First-principles data

| crystal | symmetry | functional | SC transition temperature (mu star = 0.10) [K] | SC transition temperature (mu star = 0.16) [K] |
|---|---|---|---|---|
| V₃GeC | Cmcm, orthorhombic | DFT-r2SCAN | 2.2 | 0.53 |
| L12 Pt3Zn | Pm-3m | PBEsol + SOC | 3.0 | 1.3 |
| Lu₄PdGa₁₂ | Im3̄m, cubic | DFT-r2SCAN | 0.00 | 0.00 |
| Mg3Rh4Si | I4/mmm | DFT-r2SCAN | 0.00 | 0.00 |
| ScNiGe | Pnma, orthorhombic | DFT-r2SCAN | 0.44 | 0.00 |
| WRu₇ | P6̄m2, hexagonal | DFT-r2SCAN | 3.8 | 1.3 |
| Ni3Sn | P63/mmc | DFT-r2SCAN | 0.00 | 0.00 |
| PaPt3 | P63/mmc | PBEsol + SOC | 0.00 | 0.00 |